DFT results

| compound | symmetry | system | theory | remark | result |
|---|---|---|---|---|---|
| O2 Zr1 | #137 | P dopant on an O site, 1 out of 16 | r²SCAN | - | lattice constant c 5.364 Å; mean distance from the doped site to its 2 nearest neighbours 2.391 Å; change in volume per atom 8.537 % |
| Co1 Fe1 Ni1 Pt1 | #99 | - | DFT-LDA | - | lowest optical phonon at the zone centre (negative if imaginary) 112.8 cm⁻¹ |
| 2H-WSSe | P63mc | sheet, 3 layers | PBE+D3(BJ) | - | hole mass (harmonic mean over directions) 1.005 m_e |
| PbGe3STe2Se | Pm | - | PET-OMat-S (machine-learned potential) | doubtful: it includes the strain energy of another functional's geometry | energy of mixing from PbGe3SSe3 and PbGe3STe3 in the Pm structure -12.48 meV/atom |
| cubic Laves phase ScFe2 | - | - | GGA-PBEsol | - | density of states within about 0.4 eV of the Fermi level 0.829 states/eV per atom; spin polarisation near the Fermi level 4.62 %; largest spin moment on one atom 1.565 μB |
| ordered VTa0.5Nb0.5O4 | #6 | - | DFT-LDA | - | density of states within about 0.4 eV of the Fermi level 0.440 states/eV per atom; spin polarisation near the Fermi level 58.79 %; largest spin moment on one atom 1.182 μB; energy of mixing from VNbO4 and VTaO4 in the Pmn21 structure -4.914 meV/atom |
| O4 Ta1 V1 | #65 | (100) facet, 13.1-Å-thick slab | GGA-PBEsol | - | calculated band gap 0.00 eV |
| TlInAl2Br8 | P-1 | - | rev-vdW-DF2 | - | energy of mixing from TlAlBr4 and InAlBr4 in the C2/m structure 0.090 meV/atom |
| rutile VO2 | - | Al dopant on a vanadium site, 1 out of 8 | GGA-PBEsol | - | density of states within about 0.4 eV of the Fermi level 0.494 states/eV per atom; spin polarisation near the Fermi level 72.31 %; net spin moment of the cell 5.964 μB; largest spin moment on one atom 1.015 μB |
| L12 CuPd3 | - | - | GGA-PBE | - | density of states within about 0.4 eV of the Fermi level 1.017 states/eV per atom; shear modulus (Hill average) 52.48 GPa; Young's modulus (Hill average) 142.3 GPa; highest zone-centre vibration of the computed cell 222.1 cm⁻¹; Drude plasma energy (mean over directions) 6.484 eV; resistivity times mean free path, ρλ (mean over directions) 6.298 10⁻¹⁶ Ω m² |
| Mo1 Te2 | - | neutral antisite Mo on the Te sublattice (site 1 of 2) in a sheet, supercell size: 36 atoms, chemical potential limit: Te-rich | PET-MAD-S 1.6 (machine-learned potential) | - | formation energy 4.26 eV |
| ordered In0.625Al0.375As0.125P0.125Sb0.75 | #6 | - | GGA-PBEsol | - | highest zone-centre vibration of the computed cell 365.4 cm⁻¹; energy of mixing from In5Al3As2Sb6 and In5Al3P2Sb6 in the Pm structure 1.402 meV/atom |
| ordered MgSn0.5Si0.5N2 | #82 | Cu dopant on a Mg site (site 1 of 2), 1 out of 8 | GGA-PBEsol | - | net spin moment of the cell 0.999 μB; largest spin moment on one atom 0.454 μB |
| Ge1 Pd5 Pt1 Si2 | #1 | neutral antisite Ge on the Pd sublattice (site 5 of 5), 27-atom cell, μi = μi(pure element) | r²SCAN | - | formation energy 2.33 eV |
| ThRu2Ge2 | I4/mmm | (100) surface, 4.2 Å film | GGA-PBEsol | - | density of states within about 0.2 eV of the Fermi level 0.818 states/eV per atom |
| InAlAsSb | P3m1 | (11-20) surface, 8.7 Å film | DFT-LDA | - | ionization energy 5.19 eV |
| Hf2 Se6 Zr1 | #12 | neutral vacancy on the Se sublattice (next to 1 Hf and 2 Zr), 27 atoms per supercell | r2SCAN+D3(BJ) | doubtful: the moment doesn't fit the electron count, so bands are partly filled on this k-mesh | net spin moment of the cell 1.12 μB; largest spin moment on one atom 0.274 μB |
| ordered Ba0.5Sr0.5Hf0.5Ti0.5O3 | #47 | - | GGA-PBEsol | doubtful: the cell and its end members may not have kept one structure | energy of mixing from BaSrTi2O6 and BaSrHf2O6 in the P4/mmm structure 12.37 meV/atom |
| O4 Ru1 W1 | #65 | (100) facet, 13.6-Å-thick slab | GGA-PBE | - | work function 5.66 eV |
| Al1 Ga1 In1 N3 | #156 | neutral N interstitial, 36-atom cell, μi = μi(pure element) | GGA-PBE | - | formation energy 3.23 eV |
| Ge1 In2 O7 Si1 | #8 | N dopant on an O site (site 4 of 5), 1 out of 21 | HSE06@PBE | - | calculated widest gap near the Fermi level 3.062 eV; calculated gap between filled and empty levels 3.062 eV; net spin moment of the cell 1 μB; largest spin moment on one atom 0.301 μB |
| Br4 Ca1 Cd1 | #10 | - | HSE06@PBE | - | calculated smallest direct gap 4.135 eV |
| CsYO2 | P63/mmc | neutral O vacancy, 32-atom cell, from the pure elements | GGA-PBE | doubtful: it includes the strain energy of another functional's geometry | formation energy 6.58 eV |
| Fe2 Ge2 La1 | #139 | (101) facet, 3.8-Å-thick slab | GGA-PBE | doubtful | mean distance to the nearest neighbour 2.432 Å; distance between the film's outermost nuclei 3.351 Å; shortest distance between two atoms 2.352 Å |